Calculated properties

Q: What does RPBE give for neutral V_C in Ge7C (P-43m, no. 215) (32-atom cell)?
A: The density of states N(E) averaged over approximately E_F ± 0.4 eV is 0.289 states/eV per atom.

Task: estimate the GGA-PBE result for Bi3W6Hf6Sb (R3, no. 146).
Answer: density of states N(E) averaged over approximately E_F ± 0.4 eV 0.597 states/eV per atom and mixing energy relative to Hf3W3Sb2 and Hf3W3Bi2 in the R32 structure -0.127 meV/atom